First-principles data

## aqueous-phase [V(C6H5O7)(H2O)3], octahedral, triplet, ligand bound by 1 alcohol O and 2 carboxyl O, protonated at carboxyl O; ligand, in any protonation state: citrate
ωB97M-V/SMD//B3LYP-D4 with no outer waters results
V–O Wiberg bond order to the ligand's alcohol group: 0.72
lowest V–O(carboxyl) Wiberg bond index: 0.41
V–O(ligand carboxyl) Wiberg bond order (max.): 0.46
lowest Wiberg index between vanadium and an aqua ligand: 0.27
max. WBI(V–OH2): 0.31